Calculated properties

[BEEF-vdW on rev-vdW-DF2 geometries] bare Co(0001) surface, ordered monolayer of the phosphonic acid C12H11O3P (R-PO(OH)2 → RPO3H* + ½ H2, R = biphenyl-4-yl), 4.76 × 10¹⁴ molecules/cm², 2 per cell (remark: this kind of calculation missed its lab check; such changes were mostly too negative): change in work function on coating = -2.42 eV